Q: What does r²SCAN+rVV10 give for Ir on the Ga site in GaAlSb2 (P-4m2) (alloy with ordered site occupancies) (remark: this charge state isn't settled)?
A: The distance from the Ir atom to its nearest neighbour, Sb (charge 0) is 2.55 Å, the displacement of the Ir atom from the lattice site (charge 0) is 0.21 Å, the distance from the Ir atom to its nearest neighbour, Sb (charge -1) is 2.55 Å and the displacement of the Ir atom from the lattice site (charge -1) is 0.17 Å.